Calculated properties

We ran r²SCAN+U on CoF6Y in C2, No. 5 and found that its B/G ratio is 2.55, its longitudinal elastic wave velocity (vl) is 4.21 km s⁻¹, its transverse sound velocity is 2.14 km s⁻¹, its average sound velocity is 2.39 km s⁻¹, its Debye temperature is 297 K and its glass limit of κ_lat is 0.82 W m⁻¹ K⁻¹.